DFT results

| Crystal | Theory | Remark | Result |
|---|---|---|---|
| WTeSe/PtSTe heterobilayer | r²SCAN+rVV10 with HSE06 band edges | this method failed a lab check: barrier for holes | VBO (PtSTe relative to WTeSe) 0.371 eV |
| PtTeS/WS₂ heterobilayer | r²SCAN+rVV10 with HSE06 band edges | this method failed a lab check: barrier for holes | VBO (WS₂ relative to PtTeS) 0.600 eV |